First-principles data

We ran HSE06 on r2SCAN geometries on an O atom (bonded to 1 In, 1 Ga and 2 Zn; 3.13 Å from the defect) at an O vacancy holding two H (charge +2; as one H on metal and a hydroxyl; the missing O was bonded to 1 In and 2 Ga; nearest metals Ga at 1.8 Å, In at 2.2 Å, Ga at 2.5 Å, Ga at 3.4 Å and Ga at 3.8 Å) in amorphous multicomponent oxide with In, Ga and Zn cations in a mole ratio of 2:3:1 (remark: such values missed their lab check; a learned potential made the glass; the sign means little, as η is near 1) and found that its C_Q (e²qQ/h) of ¹⁷O is 2.20 MHz. When an O atom (bonded to 3 In and 1 Ga at 1.88 to 2.44 Å) in amorphous In-Ga oxide (In:Ga = 1:5) (defect-free, quenched sample 7) is calculated with r2SCAN with semicore states (remark: such values missed their lab check; a learned potential made the glass), the C_Q (e²qQ/h) of ¹⁷O is 3.15 MHz. We ran HSE06 on r2SCAN geometries on an O atom (bonded to 2 In and 3 Zn; to 1 In and 3 Zn without the defect; 3.71 Å from the defect) at an O vacancy holding one H (charge -1; as H on metal; the missing O was bonded to 1 Ga and 3 Zn; nearest metals Ga at 1.8 Å, Zn at 1.9 Å, Zn at 2.5 Å, Zn at 2.9 Å and Zn at 3.3 Å) in amorphous multicomponent oxide with In, Ga and Zn cations in a mole ratio of 2:1:3 (remark: such values missed their lab check; a learned potential made the glass; it may ionize in a larger cell; metals trap two of the electrons, and in HSE06 such forms are almost never as stable as charge +1) and found that its C_Q (e²qQ/h) of ¹⁷O is 1.48 MHz. When an O atom (bonded to 3 Zn; 3.26 Å from the defect) at interstitial H (charge +1; as a hydroxyl; nearest metals Zn at 2.3 Å, Zn at 2.4 Å, Ga at 2.6 Å, Zn at 2.7 Å and Zn at 3.1 Å) in amorphous Ga-Zn oxide (Ga:Zn = 1:2) is calculated with LAK on r2SCAN geometries (remark: such values missed their lab check; a learned potential made the glass; includes a lasting rearrangement of the glass), the C_Q (e²qQ/h) of ¹⁷O is 4.45 MHz. We ran r²SCAN on an O atom (bonded to 4 Zn; 2.96 Å from the defect) at an O vacancy holding one H (charge +1; as H on metal; the missing O was bonded to 1 Ga and 2 Zn; nearest metals Zn at 1.7 Å, Zn at 1.9 Å, Ga at 2.4 Å, Zn at 2.8 Å and Zn at 2.8 Å) in a-GaZnO (Ga:Zn = 1:5) (remark: such values missed their lab check; a learned potential made the glass) and found that its C_Q (e²qQ/h) of ¹⁷O is 2.46 MHz and its quadrupole asymmetry parameter η is 0.41. We ran r²SCAN on an O atom (bonded to 3 Ga; 3.75 Å from the defect) at an O vacancy holding two H (charge 0; as two H on metals; the missing O was bonded to 3 Ga; nearest metals Ga at 2.1 Å, Ga at 2.3 Å, Ga at 2.9 Å, Zn at 3.0 Å and Ga at 3.2 Å) in amorphous multicomponent oxide with In, Ga and Zn cations in a mole ratio of 1:4:1 (remark: such values missed their lab check; a learned potential made the glass; includes a lasting rearrangement of the glass) and found that its C_Q (e²qQ/h) of ¹⁷O is 5.22 MHz and its quadrupole asymmetry parameter η is 0.20. When an O atom (of a hydroxyl; neighbours Ga at 1.91 Å (which has 4 O), Ga at 1.94 Å (5 O); H at 0.970 Å; 0.97 Å from the defect) at interstitial H (charge +1; as a hydroxyl; nearest metals Ga at 2.4 Å, Ga at 2.5 Å, Ga at 2.9 Å, Ga at 3.0 Å and Ga at 3.0 Å) in amorphous Ga-Zn oxide (Ga:Zn = 5:1) is calculated with LAK on r2SCAN geometries (remark: such values missed their lab check; a learned potential made the glass), the C_Q (e²qQ/h) of ¹⁷O is 7.97 MHz and the quadrupole asymmetry parameter η is 0.73. When an O atom (bonded to 2 Ga and 1 Zn; 2.55 Å from the defect) at an O vacancy (charge +2; the missing O was bonded to 3 Ga and 1 Zn; nearest metals Ga at 2.4 Å, Ga at 2.4 Å, Ga at 2.5 Å, Zn at 2.7 Å and Zn at 3.0 Å) in amorphous Ga-Zn oxide (Ga:Zn = 2:1) is calculated with HSE06 on r2SCAN geometries (remark: such values missed their lab check; a learned potential made the glass; includes a lasting rearrangement of the glass; the sign means little, as η is near 1), the C_Q (e²qQ/h) of ¹⁷O is -5.83 MHz. We ran HSE06 on r2SCAN geometries on an O atom (bonded to 2 In and 1 Ga; 2.38 Å from the defect) at interstitial H (charge -1; as a hydroxyl; nearest metals Ga at 2.4 Å, In at 2.7 Å, In at 2.8 Å, Ga at 2.8 Å and In at 3.0 Å) in a-InGaO (In:Ga = 2:1) (remark: such values missed their lab check; a learned potential made the glass; it may ionize in a larger cell; metals trap two of the electrons, and in HSE06 such forms are almost never as stable as charge +1) and found that its C_Q (e²qQ/h) of ¹⁷O is 4.09 MHz. We ran LAK on r2SCAN geometries on an O atom (bonded to 3 In and 1 Zn; 2.80 Å from the defect) at an O vacancy holding two H (charge +2; as one H on metal and a hydroxyl; the missing O was bonded to 3 In and 1 Ga; nearest metals Ga at 1.8 Å, In at 2.2 Å, In at 2.5 Å, In at 2.8 Å and In at 3.6 Å) in amorphous multicomponent oxide with In, Ga and Zn cations in a mole ratio of 10:1:1 (remark: such values missed their lab check; a learned potential made the glass; includes a lasting rearrangement of the glass) and found that its C_Q (e²qQ/h) of ¹⁷O is 3.35 MHz. When an O atom (bonded to 1 Ga and 2 Zn; 3.34 Å from the defect) at an O vacancy (charge +2; the missing O was bonded to 1 Ga and 3 Zn; nearest metals Ga at 2.1 Å, Zn at 2.7 Å, Zn at 2.8 Å, Zn at 2.9 Å and Ga at 3.2 Å) in a-GaZnO (Ga:Zn = 1:1) is calculated with r²SCAN (remark: such values missed their lab check; a learned potential made the glass; includes a lasting rearrangement of the glass), the C_Q (e²qQ/h) of ¹⁷O is 4.28 MHz and the quadrupole asymmetry parameter η is 0.62. When an O atom (bonded to 2 In and 2 Ga; 3.88 Å from the defect) at an O vacancy holding one H (charge +1; as H on metal; the missing O was bonded to 3 In and 1 Ga; nearest metals Ga at 1.9 Å, In at 2.1 Å, In at 2.3 Å, In at 2.7 Å and In at 3.6 Å) in a-InGaO (In:Ga = 1:2) is calculated with LAK on r2SCAN geometries (remark: such values missed their lab check; a learned potential made the glass; the sign means little, as η is near 1), the C_Q (e²qQ/h) of ¹⁷O is 2.84 MHz.